Simulation summary

1. orthorhombic HfFe2Si2(011) surface (No. 57), top layer Hf, then Si: r2SCAN electron work function 4.33 eV
2. Sr2Rh4Sn3Sb (P-4m2), (101) surface, ending in half a plane of Sr over RhSn: r2SCAN electron work function 3.10 eV
3. tetragonal Sc3Rh5B2(210) surface (No. 127), top layer Rh2B2, then Rh: r2SCAN electron work function 4.53 eV
4. tetragonal V5Ge3(110) surface (No. 140), top layer 2 V, then Ge: r2SCAN electron work function 3.96 eV
5. tetragonal Mo5B2P(101) surface (No. 140), top layer B, then Mo: r2SCAN electron work function 4.54 eV
6. orthorhombic copper sesquioxide(110) surface (No. 65), top layer O, then O and 2 Cu: r2SCAN electron work function 7.34 eV
7. tetragonal Mg2AgSn(001) surface (No. 123), top layer Sn, then Mg: r2SCAN electron work function 4.29 eV
8. cubic Y6In2N(110) surface (No. 225), top layer half a layer of Y, then half a layer of Y and Y2In2N: r2SCAN electron work function 2.68 eV
9. trigonal Ba4Ir2O9(0001) surface (No. 164), top layer BaO3, then Ir: r2SCAN electron work function 3.84 eV
10. YNi5 (P6/mmm), (10-10) surface, ending in Ni over 2 Ni: r2SCAN electron work function 4.84 eV
11. orthorhombic Y2Ni3Si5(110) surface (No. 72), top layer Y, then 2 Si: r2SCAN electron work function 3.35 eV
12. cubic Ta4C3N(100) surface (No. 221), top layer Ta2C2, then Ta2CN: r2SCAN electron work function 3.63 eV
13. A15 V3Ga (Pm-3n), (111) surface, ending in half a plane of V over Ga: r2SCAN electron work function 3.98 eV
14. AlB2-type holmium diboride(0001) surface, top layer half a layer of Ho, then 2 B: r2SCAN electron work function 3.11 eV
15. tetragonal Ti3Pt4Bi2Sb2(101) surface (No. 121), top layer Bi, then Pt: r2SCAN electron work function 4.28 eV
16. rhombohedral Zr5S8(01-12) surface (No. 166), top layer Zr2S4, then Zr3S4: r2SCAN electron work function 4.48 eV